Simulation summary

r²SCAN run on low-density a-InGaZnO₄ (ρ = 5.24 g/cm³), Ga atom (bonded to 4 O; 3.65 Å from the defect) at an O vacancy (charge 0; the missing O was bonded to 2 Ga and 1 Zn; nearest metals Zn at 1.4 Å, Ga at 1.7 Å, Ga at 2.8 Å, Ga at 3.6 Å and In at 3.7 Å) (remark: such values missed their lab check; a learned potential made the glass) finished: quadrupole coupling C_Q of ⁷¹Ga = 15.1 MHz, field-gradient asymmetry η = 0.73